Simulation summary

H on O's site in a stack of amorphous Al2O3 between Ru(0001) electrodes, 8.1 Å from the electrode's outer plane at interface 1, in the amorphous Al2O3, at a site bonded to 3 Al, 10.5×10¹³ per cm² by LAK (remark: one site in one model; includes another atom's leaving its site; the charge is unsure) => charge state at the electrode Fermi level 1 e
amorphous SiO2 with 4.1 OH per nm², band of the C-C stretch of CH3 bonded to C (mixed with the C-C stretch of CH2 bonded to C and Si; one mode per cell) at the reacting site before the step O-H* + O-Si(nPr)Cl2* → (O)2Si(nPr)Cl* + HCl (earlier: Si(nPr)Cl3 binds at O-H and loses Cl as HCl), 1.5 nm² cell by DFT-PBEsol (remark: not checked against measurements; one small patch, and a learned potential made the glass; rough, from few k-points) => IR intensity per cell summed over both in-plane directions 30 km/mol
gas-phase dissociative ionization e⁻ + Cu(acac)(PMe3) → Cu(acac) + PMe3⁺ + 2 e⁻, acac: acetylacetonato by r²SCAN-D4//ωB97X-D3(BJ) (remark: not checked against measurements) => minimum energy thermochemically required for the reaction at 0 K 9.62 eV
SiH3 adsorbed on Rh(211) precovered with 1.7 acac per nm², 1.78 nm² cell, acac: acetylacetonate by r²SCAN+rVV10//rev-vdW-DF2 (remark: the same calculation in rev-vdW-DF2 missed its lab check on clean surfaces; an adsorbed state may be short-lived; a bond is so stretched that an adsorbate may be little more than its pieces; the clean surface was searched harder than the layer; the slab's lower magnetic state isn't used; the clean surface's cell may differ in width) => change in adsorbate binding energy from the clean surface (positive = weakened, negative = strengthened) 0.00 eV
gas-phase dissociation LaH(iPr)2 → LaH(iPr) + iPr by CCSD(T)//ωB97X-D3(BJ) (remark: not checked against measurements) => D_0 2.53 eV
the aqueous cleavage of the Si-O bond of SiH(OSiH3)2-OSiH3 (a cluster model of hydrogen silsesquioxane) by HF2⁻, 3 further explicit waters, etchant at 1 mol/L, associative path by r²SCAN-D4/SMD//B3LYP-D4 (remark: this method missed its lab check) => ΔG of the product complex vs. separated reactants (25 °C) 10.6 kJ/mol
TS1 for V–O bond cleavage in VO(OH)2-OVO(OH)2 (V2O5 cluster model) by aqueous HF2⁻, 3 further explicit waters, etchant at 1 mol/L, a path on which the metal first binds the new group; at this point: V-F forms and H transfer by ωB97M-V/SMD//B3LYP-D4 => V–O(leaving group) Wiberg bond index 0.55, WBI(V–F, forming) 0.07
H interstitial in amorphous In-Si-Zn-O (In:Si:Zn = 3:1:2), avg. over sites by HSE06 (relaxed in HSE06) (remark: a learned potential made the glass; not checked against measurements; leaves out levels buried in the valence band, so may be too shallow; some of its traps are shallow in r2SCAN, and may ionise in a larger cell) => ε_KS − ε_CBM for the occupied defect state, charge -1, hydroxyl with two trapped electrons beside it -1.07 eV
gaseous Si(OMe)3(dmae), name: (2-dimethylaminoethoxy)trimethoxysilane by G0W0@ωB97X-D3(BJ)//ωB97X-D3(BJ) => binding energy of occupied level 19, counted from the highest, with levels of like energy grouped 17.8 eV, binding energy of occupied level 20, counted from the highest, with levels of like energy grouped 19.3 eV
amorphous indium gallium zinc oxide with an atomic ratio of In:Ga:Zn = 1:3:6, O atom (bonded to 1 Ga and 2 Zn; 2.95 Å from the defect) at an O vacancy (charge +2; the missing O was bonded to 1 Ga and 2 Zn; nearest metals Zn at 1.8 Å, Ga at 2.4 Å, Zn at 2.5 Å, Zn at 2.7 Å and Ga at 2.8 Å) by DFT-r2SCAN (remark: such values missed their lab check; a learned potential made the glass; includes a lasting rearrangement of the glass) => C_Q(¹⁷O) -5.48 MHz, EFG tensor asymmetry 0.77
bixbyite-structure In2O3(111) fluorinated to 3.4 F per nm², ligand transfer F* + AlCl(CH3)2 → CH3* + AlFCl(CH3), which hands CH3 to a top In atom (originally bonded to 3 O and 3 F; already with 2 CH3 in place of as many F; already 2.7 Å from its original site), lateral cell area of 1.78 nm² by ωB97M-V//r²SCAN+rVV10 (remark: r2SCAN+rVV10 missed its lab check on barriers; the barrier may be largely the molecule's release from another site; the reagent may bind far more strongly at the surface's O) => activation energy from the adsorbed state 1.59 eV
amorphous In-Ga-Zn oxide (In:Ga:Zn = 2:1:1), O atom (bonded to 3 In; to 4 In without the defect; 3.22 Å from the defect) at an O vacancy holding two H (charge +2; as one H on metal and a hydroxyl; the missing O was bonded to 1 In, 2 Ga and 1 Zn; nearest metals Ga at 1.7 Å, Zn at 2.0 Å, In at 2.2 Å, Ga at 2.9 Å and In at 3.8 Å) by DFT-r2SCAN (remark: such values missed their lab check; a learned potential made the glass) => C_Q(¹⁷O) 2.26 MHz, EFG tensor asymmetry 0.84
Sr in place of Pb at the 180° domain wall on (110) in tetragonal PbTiO3, with a and b clamped to SrTiO3, charge 0, defect at (0, 0, 0) of the non-polar parent's cell, one defect per 91 Å² of wall by r²SCAN+rVV10 => shortest bond length of Sr at its most favorable position at the domain wall 2.69 Å, Q_B(Sr), lowest-energy site at the wall 1.64 e, shortest Sr bond length in the preferred domain 2.63 Å, Bader charge on Sr in the energetically favored domain 1.64 e
gaseous CuF(NH2), name: amidofluorocopper by binary-encounter-Bethe (BEB) theory on G0W0 levels//ωB97X-D3(BJ) (remark: not checked against measurements) => total electron impact ionisation cross-section at 100 eV 7.30 Å², total electron impact ionisation cross-section at 200 eV 6.85 Å², total electron impact ionisation cross-section at 500 eV 4.77 Å², total electron impact ionisation cross-section at 1000 eV 3.13 Å²
trimethylsilane on bare tantalum (110), coverage 0.81 per nm², reacted: split into SiC3H9 (on Ta) and H (on Ta), 1 Si-H bond opened by vdW-DF2 (remark: the same calculation in r2SCAN+rVV10 missed its lab check; other products may be lower) => ΔE_ads, reactive, from the gas phase (exothermic < 0) -1.08 eV
CH3OH/Ir(100) adsorption system by detailed balance with unit sticking on optB88-vdW//rev-vdW-DF2 (remark: the same calculation in rev-vdW-DF2 missed its lab check on binding energies) => log10 of the rate constant for desorption in s⁻¹ at 200 °C 8.5, log10 of the rate constant for desorption in s⁻¹ at 300 °C 9.8, log10 of the rate constant for desorption in s⁻¹ at 400 °C 10.6
the aqueous cleavage of the Hf-O bond of Hf(OH)F2-OHf(OH)3 (a cluster model of HfO2) by H2O2 (keeping its O-O bond), 3 further explicit waters, etchant at 1 mol/L, a path on which the metal first binds the new group by r²SCAN-D4/SMD//B3LYP-D4 (remark: this method missed its lab check; the change with temperature is unreliable; the metal has fewer neighbors than in many solids, so may react far more easily than its film; the metal may hold too few waters; ωB97M-V's barriers on metals are below measured ones; forms with a further bridge, which can be much lower, were left out) => log10 of the Eyring rate constant per bond (s⁻¹) at 80 °C and 1 M etchant 3.6
rutile SnO2 (space group P42/mnm, No. 136), phosphorus replacing oxygen, total magnetic moment 0 μB for q = +7 and 1 μB for q = +6, metastable configuration at q = +6 by DFT-r2SCAN (remark: it has rearranged away from the named sites; one charge is never the lowest (negative U); an unsure charge correction; such barriers missed their lab check, and real ones can be far lower) => hole capture barrier E_b (classical, CCD, initial charge state q = +6) 0.04 eV
Cu (space group Fm-3m, No. 225), brittle cleavage on a (100) plane containing an interstitial fluorine layer, F at the cleaved surface after relaxation, F areal density 3.92 nm⁻², i.e. 1 per 4 in-plane primitive cells, uncharged cell, interlayer spacing 1.79 Å at the cut by DFT-r2SCAN => WF (of the face with F) 5.15 eV
amorphous indium gallium zinc oxide with an atomic ratio of In:Ga:Zn = 1:1:4, O atom (bonded to 1 Ga and 3 Zn; 2.78 Å from the defect) at an O vacancy holding one H (charge -1; as H on metal; the missing O was bonded to 2 Ga and 2 Zn; nearest metals Zn at 1.3 Å, Ga at 1.9 Å, Ga at 2.4 Å, Zn at 2.5 Å and Zn at 2.9 Å) by DFT-r2SCAN (remark: such values missed their lab check; a learned potential made the glass; metals trap two of the electrons, and in HSE06 such forms are almost never as stable as charge +1) => C_Q(¹⁷O) 1.98 MHz, EFG tensor asymmetry 0.36
amorphous indium gallium zinc oxide with an atomic ratio of In:Ga:Zn = 1:4:1, O atom (bonded to 2 In and 1 Ga at 1.82 to 2.12 Å), defect-free quenched configuration #8 by r²SCAN with semicore states (remark: such values missed their lab check; a learned potential made the glass) => C_Q(¹⁷O) 5.10 MHz
HfO2 (space group Pca21), In on Hf's site, charge 0, spin 1/2, about C1 symmetry by DFT-HSE06 (remark: a lower, rearranged state exists; the electron may be partly the host's own) => integrated spin density summed over all Hf sites -0.04 electrons, integrated spin density summed over all In sites 0.00 electrons, integrated spin density summed over all O sites 1.04 electrons
a-InGaZnO4 (cooling rate 3 K/ps), O atom (bonded to 1 In and 2 Ga at 1.84 to 2.05 Å), defect-free quenched configuration #6 by r²SCAN with semicore states (remark: such values missed their lab check; a learned potential made the glass) => C_Q(¹⁷O) 5.48 MHz
non-crystalline Ga2O3, O atom (bonded to 3 Ga; 1.63 Å from the defect) at interstitial H (charge -1; as a hydroxyl; nearest metals Ga at 2.4 Å, Ga at 2.6 Å, Ga at 2.6 Å, Ga at 2.7 Å and Ga at 2.8 Å) by LAK on r²SCAN geometries (remark: such values missed their lab check; a learned potential made the glass; metals trap two of the electrons; includes a lasting rearrangement of the glass) => C_Q(¹⁷O) 4.62 MHz